DFT results

Sn2RhMg3 [Immm] by DFT (r2SCAN) -> ρλ figure of merit along the worst transport axis 30.8 ×10⁻¹⁶ Ω m²
CuPtRh2 [R3m] by DFT (r2SCAN) -> Drude plasma frequency 6.66 eV, Fermi velocity v_F (rms) 4.36 ×10⁵ m/s, product of resistivity and mean free path 5.39 ×10⁻¹⁶ Ω m², ω_p,min 5.11 eV, Drude plasma energy (maximum over directions) 7.31 eV, ρ_0λ along the best axis 4.68 ×10⁻¹⁶ Ω m²
C8H5F [P2_1] by r²SCAN + spin-orbit coupling -> r2SCAN band gap with spin-orbit coupling 3.77 eV
Ba6Si2HBr3 [C2/m] by r²SCAN+rVV10 -> electron effective mass at 13° from the a axis 0.47 m_0, electron m* at 13° relative to the a–b plane normal 0.49 m_0, electron effective mass along b 0.53 m_0